{"formula": "AlInS3", "sg": "R3m, rhombohedral", "case": "in the AlInSe3 lattice", "xc": "rev-vdW-DF2", "calculated direct gap Eg,dir [eV]": 1.285}
{"formula": "SbTeSe4", "sg": "C2/c, monoclinic", "case": "ε_biax = -0.75% in the (001) plane", "xc": "r2SCAN+D3(BJ)", "density of states within about 0.4 eV of the Fermi energy [states/eV per atom]": 0.344, "energy relative to the unstrained structure [meV per atom]": 0.812, "average in-plane stress (tensile positive) [GPa]": -0.689}
{"formula": "Al4N2AsSb", "sg": "P-4m2, tetragonal", "case": "in the Ga4N2AsSb lattice", "xc": "r2SCAN", "optical constant k at λ = 589 nm": 0.537, "real refractive index (193 nm)": 1.902, "optical constant k at λ = 193 nm": 2.093}
{"formula": "bcc Sn", "sg": "Im-3m", "xc": "r2SCAN", "density of states within about 0.2 eV of the Fermi energy [states/eV per atom]": 0.553, "mean Fermi velocity ⟨vF⟩ [10⁵ m/s]": 15.48, "energy difference ΔE relative to the diamond-type (A4) structure [meV per atom]": 247.6}